Calculated properties

formula	theory	segregation energy from the bulk [eV]
S-doped a-Ti0.50Si0.50/Si contact (wide sample 4, dopant on Si site 6 in plane 1, coordination: 4 Ti + 3 Si)	PET-MAD (a learned potential, unrelaxed)	-1.37